Simulation summary

As1 Nb1 P1 Ta1 in No. 25, +1.6% uniaxial strain along [010] by DFT-PBEsol → longest P–X distance (X = first-shell neighbor) 2.557 Å, average transverse strain -0.568 %